Q: What does LAK give for MgZn4Se4Te [#44] (remark: doubtful: it includes the strain energy of another functional's geometry)?
A: The formation enthalpy is -0.9 eV per atom.

Task: estimate the PET-OMAD-S (machine-learned potential) result for Sc2TiN [#71].
Answer: formation enthalpy -1.0 eV per atom

Task: estimate the HSE06 result for La2Ir2Au [#71] (remark: doubtful: it includes the strain energy of another functional's geometry).
Answer: formation enthalpy -0.7 eV per atom

Q: What does PET-OMAD-S (machine-learned potential) give for In8P3As4Sb [#6]?
A: The formation enthalpy is -0.2 eV per atom.

Q: What does PBEsol give for KHg2BSe2S2 [Pmn21]?
A: The formation enthalpy is -0.4 eV per atom.

Q: What does r2SCAN-L give for MgCdZnS3 [P63mc] (remark: doubtful: it includes the strain energy of another functional's geometry)?
A: The formation enthalpy is -1.1 eV per atom.

Task: estimate the MACE-MPA-0 (machine-learned potential) result for LaCuOTe [#129].
Answer: formation enthalpy -2.0 eV per atom

Q: What does PBEsol give for V6PtNi [#200]?
A: The formation enthalpy is -0.3 eV per atom.

Task: estimate the PBEsol result for YCuPdIn [#216].
Answer: formation enthalpy -0.6 eV per atom

Task: estimate the TM result for Sn2GeSi2 [#166].
Answer: formation enthalpy 0.1 eV per atom

Q: What does PBEsol give for InGa2S2 [R3m]?
A: The formation enthalpy is -0.4 eV per atom.

Q: What does r²SCAN give for BeHg4S4Te [#160]?
A: The formation enthalpy is -0.3 eV per atom.